Calculated properties

ZrPtS2Se2 in P-3m1 was studied in PBE (remark: doubtful: it includes the strain energy of another functional's geometry), where its ΔEf equals -0.98 eV/atom.
Within r2SCAN, HfNbO4 in P21 is found to have a ΔEf of -3.31 eV/atom.
Hg2Zn3SeTe4 in Imm2 (-1.5% biaxial strain in the (001) plane) was studied in LDA, where its direction-averaged in-plane stress σip (positive for tension) equals -0.911 GPa.
RuIrGeSi in P4mm (+1% biaxial strain in the (001) plane) was studied in PBE, where its calculated electronic band gap equals 0.00 eV.
Within PBE+U, Fe2Pb3O8 in C2 is found to have a volume per atom of 15.9 A^3/atom.
Cu2TaNbO6 in R3 (at 6 GPa) was studied in HSEsol, where its calculated Eg^dir equals 1.721 eV.
InAs in P63mc (on the lattice of InSb) was studied in PBE (remark: doubtful), where its C44 equals 16.95 GPa, its isotropic Poisson ratio (VRH) equals 0.057, its longitudinal sound speed in the polycrystalline material equals 3.021 km s⁻¹, its transverse elastic wave velocity in the polycrystal equals 2.070 km s⁻¹ and its θD from elastic constants equals 203.1 K. Experimentally, unstrained InAs (F-43m) has a Poisson's ratio of 0.28 (polycrystal), a longitudinal speed of sound of 4.2 km/s and a transverse speed of sound of 2.35 km/s. Experimentally, unstrained InAs (sphalerite, F-43m) has a Debye temperature of 249 K (0 K).
Within revPBE, SnSi3O8 in R3m is found to have a ΔEf of -2.08 eV/atom.